Computed values

(101) In2 Zn1 surface (No. 140), 4.4-Å-thick slab
functional: PET-OMat-S (machine-learned potential)
surface energy per unit area: 0.45 J/m²

beta-Si3N4 (P63/m), (0001) surface, 7.3 Å film
functional: vdW-DF-C09
remark: doubtful: it includes the strain energy of another functional's geometry
surface energy per unit area: 3.22 J/m²
expt.: Si3N4 (phase not stated): mean surface energy 1.8 J/m² (clean powder surface)

Al2TeSe (R3m), sheet, 3 layers
functional: HSE03
computed minimum vertical band gap: 2.144 eV

Al1 As1 Ga1 In2 Sb3 (No. 6)
functional: LDA
average distance between As and its 4 nearest neighbours: 2.586 Å
average distance between Sb and its 4 nearest neighbours: 2.704 Å